Calculated properties

Within r²SCAN, Cl segregant at the Σ11 (332)[1-10] STGB in fcc Cu (substitutional at a Cu site 2.4 Å from the GB plane, one solute per 1.20 nm²) (remark: this method missed its lab check) is found to have an energy change on moving the solute from a substitutional site in bulk Cu to the segregation site of -0.58 eV.